Computed values

compound & space group & method & formation energy from the elements [eV per atom] \\
\hline
Bi2O2ICl & Pmn21 & r2SCAN+D3(BJ) & -1.2 \\
Fe₃Co₂Pt & P4/mmm & DFT-PBE & -0.1 \\
K₅NI₂ & P4/mmm & DFT-PBE & -0.5 \\
BiScO₃ & P3m1 & DFT-PBEsol & -2.3 \\
BaZrS3 & P63/mmc & MACE-MPA-0 (machine-learned potential) & -1.8 \\
MoVC₂ & R3̄m & PET-OMat-S (machine-learned potential) & -0.2 \\
LuAl₂GaO₆ & R3 & DFT-PBEsol & -2.9 \\
MgInP2C2 & Pmm2 & PET-MAD-S 1.6 (machine-learned potential) & 0.4 \\